First-principles data

r2SCAN run on RuMgLaBaO6 [Pc] finished: density = 6.50 g/cm³, energy above competing phases = 14 meV/atom, cohesive energy = 5.76 eV/atom